Simulation summary

| Formula | Symmetry | System | Functional | Remark | Result | experiment |
|---|---|---|---|---|---|---|
| CHC adsorbate layer on the Si termination of C49-TiSi2(021) (axis convention a < c < b) | - | 1.36 nm² surface supercell | r2SCAN+rVV10//rev-vdW-DF2 | not checked against measurements | average formation energy per adsorbate with respect to CH4 and H2 gases, 0.7 adsorbates/nm² 2.95 eV; average formation energy per adsorbate with respect to CH4 and H2 gases, 3.7 adsorbates/nm² 2.98 eV | - |
| an O vacancy near the interface of amorphous Al2O3 on amorphous InGaZnO4 | - | 0.2 Å into the amorphous InGaZnO4 from interface 1, total charge 0, reaction: the O vacancy + H2 → 2 H on its cations | RPBE | one path at one site in one model; not checked against measurements | relative energy of the initial state (zero: separated neutral site and H2 gas molecule) 0.89 eV; energy change from the isolated neutral site and gaseous H2 to the final state 1.50 eV | - |
| low-density non-crystalline InGaZnO4 (mass density 4.75 g/cm³) | - | O atom (bonded to 1 Ga and 3 Zn at 1.90 to 2.07 Å), non-defective cell, melt-quench realization 6 | r2SCAN meta-GGA | such values missed their lab check; a learned potential made the glass | ¹⁷O quadrupolar coupling constant C_Q -3.22 MHz; η_Q 0.88 | - |
| Sn(NMe2)4 adsorbed on TiN(111), with a full layer of O in the places of the next N, and H on one O in three | - | adsorbed without dissociation, 1.08/nm² | r2SCAN+rVV10 | not checked against measurements; an idealized termination; at best metastable, as a reacted form is lower in r2SCAN+rVV10 | adsorption energy E_ads (negative = exothermic) -0.85 eV | - |
| the reaction AlH2(acac)* → AlH(acac)* + H* on Ru(0001) | - | acac: acetylacetonate | harmonic transition-state theory on r2SCAN+rVV10//rev-vdW-DF2 | the same calculation in rev-vdW-DF2 missed its lab check on barriers | log10 of the forward rate constant in s⁻¹ at 200 °C 12.8; log10 of the forward rate constant in s⁻¹ at 300 °C 12.9; log10 of the forward rate constant in s⁻¹ at 400 °C 13.0; log10 of the reverse rate constant in s⁻¹ at 300 °C, per site at unit coverages 13.1; reactive sticking coefficient at 300 °C (log10) 0.0 | - |
| SiO2/Si(110) | - | Si dangling bond (backed by three Si, a centre of the Pb family) with added H near the interface, at a depth of 0.8 Å in the Si from interface 2 | r2SCAN meta-GGA | one site in one model; shallow levels aren't counted; a lower structure may be missing | Fermi-level-independent charge state within the band gap of Si 0.00 e | - |
| tungsten tetrachloride (WCl4) | C2/m, #12 | - | r2SCAN+rVV10//rev-vdW-DF2 | not checked against measurements; has imaginary modes | heat of formation -1.11 eV per atom | formation enthalpy -443 kJ/mol (298 K) |
| Nb-O hydrolysis step in acidic wet etching of Nb2O5 (modeled by the NbO(OH)2-ONbO(OH)2 cluster) with aqueous H3O⁺ | - | 1 M etchant, +3 explicit H2O, hydrolytic cleavage | LC-ωPBE-D3(BJ)/SMD//B3LYP-D4 | this method missed its lab check; in ωB97M-V/SMD it lies below a neighboring minimum, so is no barrier from that side; includes the metal's uptake of water; the metal may hold too few waters; forms with a further bridge, which can be much lower, were left out | free energy change from the separate reactants to the Nb-O bond-breaking transition state at 25 °C 35.8 kJ/mol | - |
| bare Cu(111) | - | reaction MoCl5 → MoCl4* + Cl* at a full inhibitor layer of ethanol (bound by EtOH → C2H5O* + ½ H2; 4.7 per nm²), 1.48 nm² cell, gas at 10 Pa | transition-state theory on r2SCAN+rVV10 | not checked against measurements; an unconfirmed saddle; the inhibitors move aside, over an unknown barrier; with estimated vibrations | log10(ν / s⁻¹) of the reaction out of the adsorbed state at 400 °C 13.2; log10 k_fwd (k_fwd in s⁻¹, adsorbed reactant) at 400 °C 9.3 | - |
| amorphous Si3N4 with surface densities of 4.3 NH2 and 4.3 NH per nm² | - | reaction [C4H10O3Si]H* + HfCp(NMe2)3 → [C4H10O3Si]Hf(C5H5)(NMe2)2* + HNMe2 (HfCp(NMe2)3 = (cyclopentadienyl)tris(dimethylamido)hafnium) at a full inhibitor layer of butyltrihydroxysilane (bound by Si(nBu)(OH)3 + NH2* → SiC4H11O3* + NH3; 3.4 per nm²), less one molecule per cell,, 1.16 nm² surface unit cell | HSE06-D3(BJ)//r2SCAN+rVV10 | not checked against measurements; its edge-sharing tetrahedra may be unusually reactive; one patch of a glass that a learned potential made; the reference layer relaxed to a lower form; the slab has a lower form | transition-state level, with the zero of energy at the separated reactants -1.05 eV; activation energy from the adsorbed state 0.11 eV; E(adsorbed products) − E(separated reactants) -1.73 eV; reaction energy from the separated reactants to the separated products -1.47 eV | - |
| gallium(III) nitride (GaN) | P63mc, #186 | I_2 stacking fault on (0001), ε_⊥ = −3% (tension positive), energies as enthalpies at the resulting constant normal stress | HSE06 on r2SCAN geometries | - | −eΔφ across the fault, going toward the cation face (φ = electrostatic potential) -0.291 eV | - |
| clean silicon (001) 2×1 surface under an equibiaxial in-plane strain of +1.5% | - | reaction AsH3(g) → AsH2* + H* (dissociative adsorption) at the two atoms of one dimer (bare Si and bare Si), surface cell area 2.44 nm² | RPBE//r2SCAN+rVV10 | not checked against measurements | reactant adsorption energy (negative if bound) -0.45 eV; reaction energy with the separated reactants as the zero of energy, to the product -1.93 eV | - |
| gas-phase reaction Si(CH3)3(OC(CF3)(CHC(CF3)(O))) → Si(CH3)3(OH) + CF3CCC(CF3)O | - | - | PBE0-D3(BJ) | the same calculation in ωB97M-V missed its lab check on main-group barriers | activation enthalpy of an individual reaction step at 298 K 305.2 kJ/mol; S(TS) − S(reactants) at 298 K and 1 bar, single step 2 J/(mol K) | - |
| Ga-N cleavage by H3PO4(aq) in a model of GaN in alkali (cluster: [Ga(OH)3-NH2]⁻) | - | 3 extra explicit H2O, [etchant] = 1 M, incoming ligand coordinates to the metal first | ωB97M-V/SMD//B3LYP-D4 | this method missed its lab check; the metal has fewer neighbors than in many solids, so may react far more easily than its film; the metal may hold too few waters; ωB97M-V's barriers on metals are below measured ones | ΔG‡ component at 25 °C from the electronic energy in vacuum -6.3 kJ/mol; implicit-solvent correction to the activation free energy at 25 °C 44.8 kJ/mol; ΔZPVE term in ΔG‡ (25 °C) -6.0 kJ/mol; thermal enthalpy contribution to ΔG‡ at 25 °C -0.9 kJ/mol; entropic component of the activation free energy (−TΔS, 25 °C) 1.9 kJ/mol | - |
| CH3CCH adsorbed on Si-terminated PtSi(011) (axes b < a < c) | - | - | detailed balance with unit sticking on r2SCAN+rVV10//rev-vdW-DF2 | the same calculation in rev-vdW-DF2 missed its lab check on binding energies | desorption rate constant at 200 °C, log10(k/s⁻¹) -9.0; desorption rate constant at 300 °C, log10(k/s⁻¹) -4.5; desorption rate constant at 400 °C, log10(k/s⁻¹) -1.3 | - |
| HfF3⁻ + NH3 channel of dissociative attachment to HfF3(NH3) in the gas phase | - | - | ωB97M-V//ωB97X-D3(BJ) | not checked against measurements | thermochemical threshold at 0 K -0.34 eV | - |
| aqueous-phase reaction of [Au(H2O)2]⁺ with C5H7O2⁻ giving [Au(C5H7O2)(H2O)] + H2O | - | ligand, in any protonation state: acetylacetonate | PBE0-D3(BJ)/SMD//B3LYP-D4 with 12 explicit outer waters | the same calculation in ωB97M-V/SMD missed its lab check; the method's mean absolute error on like measurements is 2.2 log units | log stability constant (log₁₀ K) at 25 °C 12.3 | - |
| reaction Rh(Me-amd)(CO)2* → Rh(CH3NC(CH3)NCH2)(CO)2* + H* on Rh(111) | - | Me-amd: N,N'-dimethylacetamidinate | harmonic transition-state theory on rev-vdW-DF2 | this method missed its lab check on barriers; a bond is so stretched that an adsorbate may be little more than its pieces; a ligand is bound by another atom than usual | log10 of the reverse rate constant in s⁻¹ at 300 °C, per site at unit coverages 6.3 | - |
| hydroxylated bixbyite In2O3(111), with 3.4 bridging OH per nm², after adsorbing 0.6 HCl per nm² | - | 1.78 nm² cell | r2SCAN+rVV10 | a rebuilt layer, which a real surface needn't reach | highest occupied energy level in the top half of the slab with respect to vacuum -6.10 eV; lowest unoccupied eigenvalue of the upper half of the slab, aligned to the vacuum level -4.33 eV | - |
| the gas-phase dissociative electron attachment e⁻ + SiH2MeCl → SiH2Cl + CH3⁻ | - | - | ωB97M-V//ωB97X-D3(BJ) | not checked against measurements | thermochemical threshold at 0 K 3.89 eV | - |
| 2H⁺/2e⁻ reduction of [As(HPO4)(OH)4]⁻ to [As(HPO4)(OH)2]⁻ and 2 H2O in water | - | ligand, in any protonation state: phosphate | ωB97M-V/SMD//B3LYP-D4 with no outer waters | this method missed its lab check; the method's mean absolute error on like measurements is 0.49 V | standard electrode potential vs SHE 0.70 V | - |
| wurtzite-type Zn0.67Mg0.33O with calcium substituted on 4.17% of the cation sites | - | fully relaxed Zn30Mg16Ca2O48 supercell, one special quasi-random structure | r2SCAN+rVV10 | not checked against measurements | thickness-extensional coupling factor squared, k_t² 15.6 % | - |
| amorphous Ga-Zn oxide (Ga:Zn = 1:1) | - | Ga atom (bonded to 4 O; 3.79 Å from the defect) at an O vacancy (charge 0; the missing O was bonded to 2 Ga and 1 Zn; nearest metals Zn at 1.6 Å, Ga at 1.6 Å, Ga at 2.7 Å, Zn at 3.7 Å and Ga at 3.7 Å) | r2SCAN meta-GGA | such values missed their lab check; a learned potential made the glass | ⁷¹Ga NMR quadrupolar coupling parameter C_Q 12.5 MHz; η_Q 0.54 | - |
| fluorosilicate glass (SiOF) with 7 atomic percent fluorine (model composition Si36F8O68) | - | reaction Si-O + HCl → Si-Cl + H-O of one molecule with one Si-O bond, attack on the Si of an SiO4 unit at one 1.62 Å bond chosen for a low saddle point, leaving O shared by 2 Si with a bridging angle of 131° | r2SCAN+rVV10 | the glass is a bond-switching model; rough, as the saddle's unstable mode wasn't resolved; leaves out any barrier to the bond's final parting; a higher saddle may lie on the way | ΔZPE‡ relative to the separated gas molecule and glass host 0.08 eV | - |